Simulation summary

Task: estimate the DFT-r2SCAN result for LaOS (No. 12).
Answer: calculated density 5.01 g/cc and N(EF) 0.255 per eV per atom

Task: estimate the r²SCAN, for the best-conducting or the mean polarisation result for NbMo2Ga (No. 131).
Answer: lowest plasmon energy (best-conducting or mean polarization) 21.41 eV